DFT results

Fe2Pt (Cmmm, no. 65); r2SCAN; magnetic moment: 2.14 μB per atom